Crystal  Symmetry  Case  Method  Remark  Result
monoclinic HfO2  P21/c  La on the Hf site next to an interstitial H atom (La_Hf–H_i), charge +1, spin 1/2, about C1 symmetry, nucleus: Hf with 7 O at 2.03 to 2.23 Å, 3.1 Å from the atom with the most spin  HSE06  the isotropic part lacks core polarization  isotropic ¹⁷⁷Hf hyperfine coupling a -7.59 MHz; axial ¹⁷⁷Hf hyperfine coupling b (A∥ = a + 2b) -0.34 MHz
3C-SiC  F-43m  Ba on C's site  r²SCAN  -  distance from the Ba atom to its nearest neighbour, Si (charge +1) 2.78 Å; displacement of the Ba atom from the lattice site (charge +1) 0.04 Å
Pd vacancy at the Si-terminated PdSi(001) surface (MnP structure)  -  ideal cut, lowest-energy termination  r2SCAN + transition-state theory with r2SCAN vibrations  this method missed its lab check on pure metals' adatoms; its lowest form is Si vacancy plus Pd vacancy plus Si adatom; a lower path may exist; a lower form of the defect may exist; may depend on the cell's size; this ideal face wouldn't be stable in equilibrium  log10 of the defect's own diffusion coefficient in cm²/s at 300 °C (along [010]) -17.3
Si–Cl bond-breaking reaction in the aqueous acid hydrolysis of SiCl(OH)2-Cl by H3O⁺  -  3 further explicit waters, etchant at 1 mol/L, associative path  ωB97M-V/SMD//B3LYP-D4  this method missed its lab check; probably too high, as the hydronium must stay beside the bond  electronic energy of the reactant complex relative to the separated reactants -37.7 kJ/mol; electronic energy of the first transition state relative to the separated reactants (Si-O forms) -5.1 kJ/mol; electronic energy of the intermediate relative to the separated reactants (adduct) -15.4 kJ/mol; electronic energy of the second transition state relative to the separated reactants (Si-Cl breaks and H transfer) -4.6 kJ/mol; electronic energy of the product complex relative to the separated reactants -49.6 kJ/mol
breaking of the Ge–F bond of [GeF4-F]⁻(aq) by a water molecule with the aid of HF  -  3 further explicit waters, etchant at 1 mol/L, associative path  r2SCAN-D4/SMD//B3LYP-D4  this method missed its lab check; the change with temperature is unreliable  log10 of the Eyring rate per bond in s⁻¹ (80 °C, 1 mol/L of etchant) 4.2
(Al,Ti):ZrO2, tetragonal P42/nmc, 12.5% Al plus 6.25% Ti cation-site substitution with compensating vacancies on 3.12% of O sites  -  stress-free, one quasi-random Zr26Al4Ti2O62 cell  r2SCAN+rVV10  -  effective coordination number of O 2.9; mean bond length of O 2.067 Å
gaseous InMe2(NEt2)⁺  -  doublet, cation of: (diethylamido)dimethylindium  ωB97X-D3(BJ)  -  Hirshfeld charge on the In atom 0.68 e; Hirshfeld charge on each methyl ligand -0.07 e; Hirshfeld charge on the diethylamido ligand 0.47 e; Hirshfeld spin population on the In atom 0.01; Hirshfeld spin population on each methyl ligand 0.01; Hirshfeld spin population on the diethylamido ligand 0.96
amorphous InGaZnO4 surface with an OH density of 6.9 nm⁻²  -  reaction aniline → NHPh* + H* (by N-H scission), 1.16 nm² cell, gas at 10 Pa  transition-state theory on optB88-vdW//r2SCAN+rVV10  r2SCAN+rVV10 missed its lab check on sticking probabilities; one patch of a glass that a learned potential made; the product can fall back, so it assumes a further step that takes 1 s; the slab has a lower form; with estimated vibrations  log10 of the net rate per site in s⁻¹, ignoring competing reactions (150 °C) 1.1; log10 of the net rate per site in s⁻¹, ignoring competing reactions (250 °C) -1.8; log10 of the net rate per site in s⁻¹, ignoring competing reactions (350 °C) -3.7; log10 of the net rate per site in s⁻¹, ignoring competing reactions (450 °C) -5.1
amorphous indium-zinc oxide (1:5 In:Zn)  -  Zn atom (bonded to 3 O; to 4 O without the defect; 2.80 Å from the defect) at an O vacancy holding one H (charge +1; as H on metal; the missing O was bonded to 4 Zn; nearest metals Zn at 1.9 Å, Zn at 2.0 Å, Zn at 2.0 Å, Zn at 2.8 Å and Zn at 3.1 Å)  LAK on r2SCAN geometries  such values missed their lab check; a learned potential made the glass  quadrupole coupling C_Q of ⁶⁷Zn 54.3 MHz
the aqueous cleavage of the Hf-O bond of Hf(OH)3-OAl(OH)2(H2O) (a cluster model of doped or mixed HfO2) by acid hydrolysis with H3O⁺  -  3 further explicit waters, etchant at 1 mol/L, hydrolysis  PBE0-D3(BJ)/SMD//B3LYP-D4  this method missed its lab check; the change with temperature is unreliable; the metal has fewer neighbors than in many solids, so may react far more easily than its film; the metal may hold too few waters; ωB97M-V's barriers on metals are below measured ones; forms with a further bridge, which can be much lower, were left out  log10 of the Eyring rate per bond in s⁻¹ (80 °C, 1 mol/L of etchant) 5.4; log10 of the Eyring rate per bond in s⁻¹ (160 °C, 1 mol/L of etchant) 6.6
oxygen vacancy near the a-Al2O3/a-In3GaZn2O8 interface  -  2.6 Å into the amorphous In3GaZn2O8 from interface 1, total charge 0, reaction: the O vacancy + H2 → 2 H on its cations  HISS  one path at one site in one model; not checked against measurements  energy of the transition state relative to the neutral site alone and H2 in the gas 1.40 eV; energy of the final state relative to the neutral site alone and H2 in the gas 0.23 eV
the aqueous half-reaction [Sn(H2O)6]⁴⁺ + 2 e⁻ ⇌ [Sn(H2O)5]²⁺ + H2O  -  -  LC-ωPBE-D3(BJ)/SMD//B3LYP-D4 with no outer waters and a literature proton hydration energy  the same calculation in ωB97M-V/SMD missed its lab check; the method's mean absolute error on like measurements is 0.44 V  standard reduction potential vs SHE 1.18 V